harmonic transition-state theory on RPBE//rev-vdW-DF2 run on reaction of adsorbed hfac with adsorbed NH3 to give adsorbed Hhfac and adsorbed NH2 on Ru(0001), Hhfac: hexafluoroacetylacetone (enol), hfac: hexafluoroacetylacetonate finished: log10 of the reverse rate constant in s⁻¹ at 300 °C, per site at unit coverages = 8.1
harmonic transition-state theory on rev-vdW-DF2 run on reaction MoCp(CO)2* → Mo(CO)2* + (Cp)* on Mo(110) precovered with 11.4 O per nm², surface cell area 1.75 nm² (remark: this method missed its lab check on clean surfaces' barriers; the layer rearranges into a higher form than its reference, and a lower one may exist; the layer has a lower arrangement that the search missed; the barrier may be far too high, as the path may not begin at the reactant's lowest pose) finished: log10 of the reverse rate constant in s⁻¹ at 300 °C, per site at unit coverages = -5.4